Simulation summary

[r2SCAN+rVV10] MoS4 (space group P2/m): heat of formation = -0.45 eV per atom
[r2SCANh] LuNO₄ (space group I4̄, tetragonal): heat of formation = -1.64 eV per atom
[r2SCAN] Hf3ZrN4 (space group P63/mmc): heat of formation = -1.91 eV per atom
[r2SCAN+rVV10] As₄S₃ (space group P2₁/m, monoclinic): heat of formation = -0.12 eV per atom
[r2SCAN] AlO₃Sc (space group P6₃mc, hexagonal): heat of formation = -3.55 eV per atom
[r2SCAN+rVV10] AlF₄Li (space group P2₁/c, monoclinic): heat of formation = -3.69 eV per atom
[r2SCAN] B₂₁BeP₃Si₃ (space group Pm, monoclinic): heat of formation = -0.17 eV per atom
[r2SCAN+U] Cu3Ga2VO6 (space group C2/m): heat of formation = -1.67 eV per atom